First-principles data

1. gas-phase silylation SiHCl3 + SiHCl3 → SiHCl2SiCl3 + HCl: transition-state theory with Eckart tunneling on ωB97M-V//ωB97X-D3(BJ) (remark: not checked against measurements) log10(k∞/cm³ molecule⁻¹ s⁻¹) at 100 °C -53.7, log10(k∞/cm³ molecule⁻¹ s⁻¹) at 200 °C -45.5, log10(k∞/cm³ molecule⁻¹ s⁻¹) at 300 °C -40.0, log10(k∞/cm³ molecule⁻¹ s⁻¹) at 400 °C -36.2
2. gas-phase reaction HCl + cyclo[NHSiH2NHSiH2] → NH2SiH2NHSiH2Cl, second reactant: a molecular model of a silazane ring of two Si; surface modeled: silicon nitride: transition-state theory with Eckart tunneling on CCSD(T)//ωB97X-D3(BJ) (remark: not checked against measurements; a structure keeps a stray imaginary mode) log10(k∞/cm³ molecule⁻¹ s⁻¹) at 100 °C -17.9, log10(k∞/cm³ molecule⁻¹ s⁻¹) at 200 °C -16.9, log10(k∞/cm³ molecule⁻¹ s⁻¹) at 300 °C -16.3, log10(k∞/cm³ molecule⁻¹ s⁻¹) at 400 °C -15.9
3. reaction of WCl₅ with N₂H₄ to form W(NH₂NH)Cl₄ and HCl in the gas phase: transition-state theory with Eckart tunneling on PBE0-D3(BJ)//ωB97X-D3(BJ) (remark: the same calculation in ωB97M-V missed its lab check on rates; a lower saddle may exist; a far lower saddle may exist; overstated, as the saddle lies below the reactants; strong spin-orbit coupling is left out) log10(k∞/cm³ molecule⁻¹ s⁻¹) at 100 °C -10.4, log10(k∞/cm³ molecule⁻¹ s⁻¹) at 200 °C -11.4, log10(k∞/cm³ molecule⁻¹ s⁻¹) at 300 °C -12.1, log10(k∞/cm³ molecule⁻¹ s⁻¹) at 400 °C -12.5
4. vapor-phase abstraction reaction of SiH₂Cl₂ with hydrogen atoms producing SiHCl₂ and H₂: transition-state theory with Eckart tunneling on CCSD(T)//ωB97X-D3(BJ) (remark: this method's rates of abstraction were about tenfold off measurements) log10(k∞/cm³ molecule⁻¹ s⁻¹) at 100 °C -12.6, log10(k∞/cm³ molecule⁻¹ s⁻¹) at 200 °C -12.1, log10(k∞/cm³ molecule⁻¹ s⁻¹) at 300 °C -11.7, log10(k∞/cm³ molecule⁻¹ s⁻¹) at 400 °C -11.4